Computed values

When an arsenic substitutional on selenium in Cu2TiSe3 (space group C2/m) (site 4i at 0.24 0 0.21, in the growth that favours it most) is calculated with r2SCAN with HSE06 band edges, the defect formation energy E^f for a mid-gap Fermi level is 0.44 eV.